* tetragonal AlTi (space group P4/mmm), CuAu-type (L1₀), relaxed shear in the (001)[110] slip system: RPBE (remark: the same calculation in r2SCAN missed its lab check; in r2SCAN an instability sets in before the peak) ideal shear strength (ISS) taken as the first peak in true stress 15.3 GPa
* monoclinic Ni₃Sn₄ (space group C2/m), Ni3Sn4-type structure, axes b < c < a, β = 105°, in shear on (100) along [010], other stresses relaxed: PBEsol (remark: the same calculation in r2SCAN missed its lab check) ideal shear strength (ISS) taken as the first peak in true stress 9.51 GPa